Computed values

| crystal | system | method | remark | result |
|---|---|---|---|---|
| OH-terminated α-cristobalite SiO2(101) with 4.9 single Si-OH groups per nm² | band of the O-H stretch of OH bonded to Hf and Zr (one mode per cell) at the reacting site after the step Hf-O-H* + ZrCl4 → Hf-O-ZrCl3* + HCl (earlier: HfCl4 binds at O-H and loses Cl as HCl, then H2O replaces the grafted group's Cl with OH, releasing HCl (three times)), 1.6 nm² surface cell | rev-vdW-DF2 | such values missed their lab check in r2SCAN+rVV10; the product may have lower forms | harmonic wavenumber 3669 cm-1 |
| Si(100)-(2×1), with one OH and one H on each dimer, and every OH on the same side of the row | band of the antisymmetric C-H stretch of CH3 bonded to C (6 modes per cell) at the reacting site after the step O-H* + Hf(NEtMe)4 → O-Hf(NEtMe)3* + HNEtMe, 1.2 nm² cell | rev-vdW-DF2 | the product may have lower forms | harmonic wavenumber (intensity-weighted mean) 3005 cm-1 |